First-principles data

| crystal | space group | method | mean Bader basin volume (Sc) [Å³] | mean Bader basin volume (Ir) [Å³] | mean Bader basin volume (Sn) [Å³] |
|---|---|---|---|---|---|
| ScIrSn₂ | #63 | r2SCAN meta-GGA | 12.3 | 25.0 | 22.2 |